{"compound": "CoTa₂O₆", "space_group": "No. 136", "method": "r2SCAN", "bulk modulus [GPa]": 207}
{"compound": "NdAgSn", "space_group": "No. 186", "system": "neutral V(Sn) defect", "method": "r2SCAN+rVV10", "remark": "4f moments left out", "change of the net moment by a vacancy [μB]": 0.00}
{"compound": "MAX-phase Ti₂GaC", "system": "(101̄1) surface", "method": "PBEsol", "surface energy [J/m²]": 2.33}
{"compound": "stannite Ag₂CdGeSe₄", "method": "r2SCAN+rVV10, without spin-orbit coupling, over all directions", "mean electron effective mass [electron masses]": 0.07}
{"compound": "Ho₃Co₂Ge₄", "space_group": "No. 12", "method": "r2SCAN", "volume [Å³ per atom]": 18.4}
{"compound": "Hf₂O", "space_group": "No. 162", "method": "r2SCAN+rVV10", "volume [Å³ per atom]": 15.1}
{"compound": "CuGaSnS4", "space_group": "I-4", "system": "(100) surface", "method": "r2SCAN", "surface energy [J/m²]": 0.58}
{"compound": "Sc₆IrO₁₂", "space_group": "No. 148", "method": "r2SCAN+rVV10", "density [g/cm³]": 5.10, "energy above competing phases [meV/atom]": -2, "cohesive energy [eV/atom]": 6.76}
{"compound": "CsHg(NO₃)Cl₂", "space_group": "No. 194", "system": "(101̄2) surface", "method": "HSE06, with the vacuum from r2SCAN+rVV10", "ionisation energy by HSE06 [eV]": 8.05, "electron affinity by HSE06 at the most stable face [eV]": 3.04}
{"compound": "Bi₄Sb₂S₉", "space_group": "No. 15", "system": "(101) surface", "method": "r2SCAN+rVV10", "remark": "perhaps lowered by a distortion", "surface energy [J/m²]": 0.31}
{"compound": "W₃MoSe₈", "space_group": "No. 187", "system": "Bi(Se) defect", "method": "r2SCAN+rVV10, against HSE06's band edges", "defect's acceptor level, above the valence-band top [eV]": 0.20, "defect's deepest level, from the nearer band edge [eV]": 0.20}
{"compound": "Ca₂OTe", "space_group": "No. 129", "method": "r2SCAN+rVV10", "density [g/cm³]": 4.11, "energy above competing phases [meV/atom]": 27, "cohesive energy [eV/atom]": 5.02}
{"compound": "Ba₃OsN₃", "space_group": "No. 176", "method": "r2SCAN+rVV10", "formation energy [eV per atom]": -0.75}
{"compound": "V₃Zn", "space_group": "No. 223", "method": "OFR2", "largest atomic moment [μB]": 0.84, "magnetisation [T]": 0.00, "size of the spin polarisation at Fermi level [%]": 0.00}
{"compound": "CdZn₂Se₃", "space_group": "No. 9", "method": "r2SCAN", "shear modulus [GPa]": 24, "Young's modulus [GPa]": 63}
{"compound": "CsErCdTe₃", "space_group": "No. 63", "method": "DD-r2SCANH", "remark": "4f levels left out", "excess of the least direct gap over the band gap by DD-r2SCANH [eV]": 0.12}
{"compound": "Cd₂Sn₂As₃P", "space_group": "No. 5", "system": "(101) surface", "method": "r2SCAN", "surface energy [J/m²]": 0.61}
{"compound": "KSbSe₂", "space_group": "No. 2", "method": "r2SCAN+rVV10", "net magnetic moment [μB per atom]": 0.00}
{"compound": "CdZn₁₅Ga₈O₁₆N₈", "space_group": "No. 1", "method": "B3LYP", "net magnetic moment [μB per atom]": 0.00}
{"compound": "TiAs₂O₇", "space_group": "No. 15", "method": "r2SCAN", "density [g/cm³]": 4.07, "energy above competing phases [meV/atom]": -47, "cohesive energy [eV/atom]": 4.92}
{"compound": "La8HoCu7O24", "space_group": "Pm-3m", "method": "r2SCAN+U", "remark": "4f moments left out", "net magnetic moment [μB per atom]": 0.04}
{"compound": "Cr2F5", "space_group": "C2/c", "method": "r2SCAN+U", "computed least direct gap [eV]": 1.21}
{"compound": "InAl₇Te₁₆O₄₄", "space_group": "No. 1", "method": "r2SCANh", "net magnetic moment [μB per atom]": 0.00}
{"compound": "BaNbO₂N", "space_group": "No. 123", "system": "(201) surface", "method": "r2SCAN+rVV10", "surface energy [J/m²]": 1.10}